| formula | space group | method | result |
|---|---|---|---|
| Sc2Ni3In5 | Cmc21, no. 36 | r²SCAN | mean Bader charge (Sc) 1.52 e; mean Bader charge (Ni) -0.85 e; mean Bader charge (In) -0.10 e |
| LaPdAu3 | P21/m | r²SCAN | mean Bader charge (La) 1.68 e; mean Bader charge (Pd) -0.46 e; mean Bader charge (Au) -0.40 e |